Computed values

Task: estimate the ωB97X-D3(BJ) result for the gas-phase oxidative addition Ir(C2H4)Cp + CH4 → IrH(C2H4)(CH3)Cp.
Answer: Hirshfeld charge of Ir in the first reactant 0.16 e, length of the reacting C–H bond in the second reactant 1.10 Å, C–H Mayer bond order in the second reactant (reacting bond) 1.00 and Hirshfeld (stockholder) charge of carbon in the second reactant -0.17 e

Task: estimate the ωB97X-D3(BJ) result for the gas-phase oxidative addition IrCp + HCl → IrHCpCl.
Answer: Hirshfeld charge of Ir in the first reactant 0.05 e, length of the reacting Cl–H bond in the second reactant 1.28 Å, Cl–H Mayer bond order in the second reactant (reacting bond) 0.99 and Hirshfeld (stockholder) charge of chlorine in the second reactant -0.13 e